{"compound": "Ta2Ti2PN3", "space_group": "I4/mmm", "method": "SevenNet-0 (machine-learned potential)", "highest zone-center phonon frequency of the computed cell [cm-1]": 549.8}
{"compound": "rubidium bromide", "system": "slab model of the (001) surface, about 10 Å thick, with K for the outermost Rb", "method": "rSCAN", "electron affinity χ [eV]": 1.48}
{"compound": "monoclinic Ga3AlP2As2", "space_group": "Cm", "method": "DFT (PBEsol)", "average volume per atom [Å³/atom]": 21.4}
{"compound": "orthorhombic Mo2Pt3Pd", "space_group": "Pmm2", "method": "DFT (PBEsol)", "density of states within about 0.2 eV of the Fermi energy [states/eV per atom]": 0.611}